compound & symmetry & method & remark & mixing enthalpy with respect to I4/m Sr2GaSbO6 and I4/m Ca2GaSbO6 [meV/atom] \\
\hline
SrCaGaSbO6 & I-4 & r2SCAN & doubtful: the cell and its end members may not have kept one structure & 5.026 \\